{"formula": "monoclinic (P21/c) ZrO2 with Y on 6.25% of the cation sites, Sc on 6.25% of the cation sites and compensating vacancies on 3.12% of the O sites", "case": "stress-free, one quasi-random Zr28Y2Sc2O62 cell", "xc": "PBEsol", "remark": "not checked against measurements", "shortest pseudocubic lattice parameter [Å]": 5.165, "intermediate pseudo-cubic cell parameter [Å]": 5.199, "longest pseudocubic axis [Å]": 5.310}